First-principles data

Compound; Symmetry; Case; Theory; Remark; Result
hexagonal TiRh₃; P6₃/mmc; -; TASK; -; DOS within ~0.2 eV of EF 0.732 states/eV per atom
monoclinic La₂Fe₂P₂N; C2/m; -; HSE06; -; DOS within ~0.2 eV of EF 0.468 states/eV per atom
WPt5; R32; (10-10) surface, 8.3 Å film; HSE06; -; DOS within ~0.2 eV of EF 0.523 states/eV per atom
tetragonal Co₃Pt₅(110) slab; P4/mmm; film 5.7 angstroms in thickness; r²SCAN; -; "DOS within ~0.2 eV of EF 0.862 states/eV per atom; spin polarisation of the electronic states near the Fermi level -47.28 %; largest atomic spin magnetic moment 2.306 μ_B"
orthorhombic Sc₃Ir₂Cu(100) slab; Cmmm; film 9.1 angstroms in thickness; r²SCAN+SOC; -; DOS within ~0.2 eV of EF 0.544 states/eV per atom
Mg₈La; -; (110)-oriented slab, slab thickness ca. 14 Å, Miller indices {100} in the underlying cubic lattice, In substitution at the outermost Mg positions; WC; -; DOS within ~0.2 eV of EF 0.583 states/eV per atom
cubic CaTl₃(111) slab; Pm-3m; film 16.5 angstroms in thickness; PBEsol; doubtful; DOS within ~0.2 eV of EF 0.629 states/eV per atom
monoclinic HfNbS₂Te₂; P2/m; nanosheet, layer count 2; HSE06+D3(BJ); -; DOS within ~0.2 eV of EF 0.463 states/eV per atom
tetragonal Zr₃Ti₂Ag; P4/mmm; -; HSE12; -; DOS within ~0.2 eV of EF 0.750 states/eV per atom
V5Al; Cmmm; (100) surface, 8.6 Å film; PBEsol; -; DOS within ~0.2 eV of EF 1.230 states/eV per atom
Sr3Au4Al2; C2/m; (010) surface, 4.6 Å film; HSE06; -; DOS within ~0.2 eV of EF 0.479 states/eV per atom
orthorhombic Ba₂CuZn(110) slab; Amm2; film 9.8 angstroms in thickness; LDA; -; DOS within ~0.2 eV of EF 0.760 states/eV per atom
monoclinic Ca₂Pd₂Ga(010) slab; C2/c; film 11.3 angstroms in thickness; PBEsol; -; DOS within ~0.2 eV of EF 0.480 states/eV per atom
rhombohedral Ni₂CuSn₄(10-11) slab; R-3m; film 7.1 angstroms in thickness; HISS; -; DOS within ~0.2 eV of EF 0.356 states/eV per atom
Nb3N; Pnma; (001) surface, 8.1 Å film; HISS+SOC; -; DOS within ~0.2 eV of EF 0.476 states/eV per atom
tetragonal HfNbSn(001) slab; I4/mmm; film 7.6 angstroms in thickness; LDA; -; DOS within ~0.2 eV of EF 0.620 states/eV per atom